Calculated properties

## amorphous InGaZnO₄ (a-InGaZnO₄), O atom (bonded to 2 Ga and 1 Zn; to 1 In, 1 Ga and 1 Zn without the defect; 1.69 Å from the defect) at an O vacancy (charge +2; the missing O was bonded to 1 Ga and 3 Zn; nearest metals Zn at 2.1 Å, Zn at 2.1 Å, Ga at 2.1 Å, Zn at 2.3 Å and Ga at 3.1 Å)
r2SCAN results
remark: such values missed their lab check; a learned potential made the glass; the sign means little, as η is near 1
quadrupole coupling C_Q of ¹⁷O: 4.61 MHz
field-gradient asymmetry η: 0.92